Computed values

## AlB2-type tantalum diboride (space group P6/mmm, #191), $\mathrm{V_{B}}^{×}$, under +0.75% of biaxial strain in the (0001) plane, 24-atom cell, B-rich
MACE-MPA-0 (machine-learned potential) results
E$_f$: 0.35 eV

## marcasite-type copper diselenide
LDA results
near-Fermi-level density of states (DOS, window half-width ≈ 0.2 eV): 0.478 states/eV per atom

## titanium(IV) oxide-II(010), 10.9 Å film
LDA results
valence band maximum below the vacuum level: 7.43 eV
experimental value: TiO2 (phase not stated): ionisation energy 7.3 eV

## trigonal HfW$_5$N$_6$(10$\bar{1}$0) (space group P$\bar{3}$1m, #162), 4.3 Å film
SevenNet-l3i5 (machine-learned potential) results
surface energy σ: 1.93 J/m2